Calculated properties

| formula | space group | functional | result |
|---|---|---|---|
| triclinic KPuSn2F8 | P-1 | r2SCAN shifted to the HSE06 gap | refractive index at 589 nm (nearly perpendicular to the ac plane) 1.59; refractive index at 589 nm (at 3° from a) 1.61; refractive index at 589 nm (at 5° from c) 1.64 |
| AuAlSe2 | C2 | r2SCAN+rVV10 shifted to the HSE06 gap | refractive index at 589 nm (at 18° from a) 2.64; refractive index at 589 nm (along b) 2.76; refractive index at 589 nm (at 16° from c) 3.08 |
| rhombohedral Rb4CeAc3S8 | R-3m | r2SCAN+rVV10 shifted to the HSE06 gap | refractive index at 589 nm (across c) 2.00; refractive index at 589 nm (along c) 1.92 |
| hexagonal Zr2I3Br3 | P-62m | r2SCAN+rVV10 shifted to the HSE06 gap | refractive index at 589 nm (across c) 2.25; refractive index at 589 nm (along c) 1.02 |